DFT results

* (HF)3(NF3) (R3): the Bethe-Salpeter equation for an X-ray absorption spectrum (on r2SCAN's bands) cross-section at the first peak of the N K edge by the Bethe-Salpeter equation 26.286 Mb